Calculated properties

r2SCAN meta-GGA run on Li₃Cu₈ (P1̄) finished: volumetric mass density = 6.78 g/cm^3, E_hull (compound itself excluded from the hull) = 24 meV per atom, cohesive energy = 3.27 eV per atom, density of states at the Fermi energy = 0.27 per eV per atom
r2SCAN meta-GGA run on Fe₇Co₂₄Sn (Pm3̄m) finished: volumetric mass density = 8.83 g/cm^3, E_hull (compound itself excluded from the hull) = 121 meV per atom, cohesive energy = 4.64 eV per atom, density of states at the Fermi energy = 0.49 per eV per atom